## LaIrPdAs2 (P4/nmm, no. 129), Sn incorporated on the As sublattice (5-fold site), 1/16 substitution
r2SCAN+rVV10+SOC results
remark: doubtful: the differences between the cells may be largely numerical noise or rounding
electronic DOS in a window of about ±0.4 eV centered on the Fermi energy: 0.430 states/eV per atom

## Cd2OTe (I-42d, no. 122)
GGA-PBEsol results
cell volume per atom: 23.5 A^3/atom

## chalcopyrite CuGaS2 (I-42d), I substituting for S, 1 in 16
MACE-MPA-0+D3(BJ) (machine-learned potential) results
ΔE_sub: 1.29 eV

## Y2Pt3PdGa2 (P3m1), neutral Ga interstitial, 32-atom cell
GGA-PBEsol results
electronic DOS in a window of about ±0.4 eV centered on the Fermi energy: 0.451 states/eV per atom

## AgIn5S4Se4 (P-42m, no. 111), neutral Cu interstitial, relative to the pure elements, supercell of 28 atoms
GGA-PBEsol results
E_form: 0.42 eV

## V3Ru2Fe2 (R-3m, no. 166), (0001) surface plane, slab thickness = 17.7 Å
SevenNet-0 (machine-learned potential) results
surface formation energy: 2.75 J m⁻²

## wolframite-type InVO4 (P2/c, no. 13)
DSH results
theoretical largest gap near E_F: 4.022 eV
theoretical energy separation between the highest filled and lowest empty states: 4.022 eV

## ScAgSe2 (P212121, no. 19), (001) surface plane, slab thickness = 13.1 Å
HSE results
conduction band minimum below the vacuum level: 4.66 eV

## YSc4In3N8 (C2/m, no. 12), C incorporated on the N sublattice (next to 2 In, 2 Sc and 2 Y), 1/16 substitution
HISS results
remark: doubtful
theoretical largest gap near E_F: 1.334 eV

## TaNbMoRh (F-43m, no. 216), neutral Rh antisite on the Nb site, periodic cell with 32 atoms
OFR2 results
electronic DOS in a window of about ±0.4 eV centered on the Fermi energy: 0.819 states/eV per atom

## Hf2CuSi4 (Cmcm, no. 63)
PET-OMAD-S (machine-learned potential) results
cell volume per atom: 15.3 A^3/atom

## Ag7Al3 (P-1, no. 2), Pb incorporated on the Al sublattice (next to 12 Ag), 1/9 substitution
r²SCAN results
a-axis lattice constant: 4.158 Å
lattice parameter b: 5.718 Å
unit-cell parameter c: 7.692 Å
average distance from the dopant site to its 12 nearest neighbors: 3.002 Å
atomic volume change ΔΩ/Ω_0: 2.832 %

## CaCuBi (Pnma), (010) surface, 9.2 Å film
HISS results
conduction band minimum below the vacuum level: 3.22 eV

## Tl2TiFCl4 (P4/mmm, no. 123), Se incorporated on the Cl sublattice, 1/16 substitution
GGA-PBEsol results
electronic DOS in a window of about ±0.4 eV centered on the Fermi energy: 0.366 states/eV per atom
spin polarization ratio near the Fermi energy: 88.73 %
total spin moment per cell: 3 μB
largest on-site spin moment: 0.643 μB

## BaCoSe2O8 (C2/m)
r²SCAN results
remark: doubtful: two programs disagree under PBEsol
angle between the a and c axes of the conventional cell: 96.36 deg

## HfSTe (P3m1, no. 156), two-dimensional crystal, 1-layer
rVV10 results
E_f: -1.11 eV per atom

## Ti4Ru3Cu (Fmmm, no. 69)
SCAN+rVV10 results
remark: doubtful: it includes the strain energy of another functional's geometry
E_f: -0.71 eV per atom

## In5GaP5Sb (Pmm2, no. 25), neutral P vacancy (site 4 of 5), relative to the pure elements, supercell of 24 atoms
HSE results
remark: doubtful: it includes the strain energy of another functional's geometry
E_form: 3.00 eV

## Zr2Nb2C3 (C2/m, no. 12)
PET-OMAD-S (machine-learned potential) results
G_Hill: 135.8 GPa
polycrystalline Young's modulus (Hill): 329.0 GPa
ν_H: 0.212
polycrystalline longitudinal sound velocity: 7.228 km/s
polycrystalline transverse sound velocity: 4.371 km/s
θ_D from the mean sound velocity: 604.2 K

## MoO2 (Fm-3m), (311) surface, 8.9 Å film
HSE results
magnetization M: 0.67 Bohr magnetons per atom

## CoNi2Al2, (10-11) slab, about 9 Å thick, orientation given in the ordered crystal's axes, with silicon in place of the outermost aluminum
r²SCAN results
theoretical bandgap: 0.00 eV

## In3AsS3 (Cm, no. 8), (010) surface plane, slab thickness = 8.1 Å
HSE results
mean nearest-neighbor separation: 2.441 Å
vertical distance between the film's topmost and bottommost nuclei: 7.677 Å
minimum interatomic distance: 2.368 Å

## Sr2MgAu4Si3 (P-4m2, no. 115), Ga incorporated on the Si sublattice (4-fold site), 1/12 substitution
GGA-PBEsol results
electronic DOS in a window of about ±0.4 eV centered on the Fermi energy: 0.406 states/eV per atom

## Cu2HgGeS3Se (Cm, no. 8), (010) surface plane, slab thickness = 11.7 Å
TM results
remark: doubtful: it includes the strain energy of another functional's geometry
surface formation energy: 0.51 J m⁻²

## Nb7AlB6 (P-1), far pair
HSE12 results
electronic DOS in a window of about ±0.4 eV centered on the Fermi energy: 0.194 states/eV per atom

## ZrTi2Co3Cu6 (Fmmm, no. 69)
EAM (force field) results
remark: doubtful: it relaxed to a cell whose proportions differ from the given one's by over 8%
highest Gamma-point phonon wavenumber of the calculated cell: 312.6 1/cm
excess enthalpy over a mechanical mixture of I4/mmm ZrCoCu2 and I4/mmm TiCoCu2: -6.042 meV per atom

## Zr6TeSSe10 (P1, no. 1)
HSE results
remark: doubtful: it includes the strain energy of another functional's geometry
E_f: -1.53 eV per atom

## Ba3MgLa3Se8 (R-3m, no. 166), neutral La vacancy, periodic cell with 30 atoms
r²SCAN results
mean radial displacement of the defect's first coordination shell (positive outward): 0.161 Å
maximum atomic displacement in the host lattice: 0.527 Å

## SrMgZnAuGa2 (C2/m, no. 12)
BEEF-vdW results
remark: doubtful: it includes the strain energy of another functional's geometry
E_f: -0.41 eV per atom

## Zr3Nb5C4N4 (P1, no. 1), neutral Zr vacancy (next to 4 C and 2 N), relative to the pure elements, supercell of 32 atoms
PET-OMAD-S (machine-learned potential) results
E_form: 5.96 eV

## Ti3NSe (Cmcm, no. 63)
GGA-PBEsol results
electronic DOS in a window of about ±0.2 eV centered on the Fermi energy: 0.689 states/eV per atom
G_Hill: 85.51 GPa
polycrystalline Young's modulus (Hill): 219.7 GPa
ν_H: 0.285
polycrystalline longitudinal sound velocity: 6.871 km/s
polycrystalline transverse sound velocity: 3.770 km/s

## Y2IrSi2 (C2/m)
HISS results
electronic DOS in a window of about ±0.2 eV centered on the Fermi energy: 0.480 states/eV per atom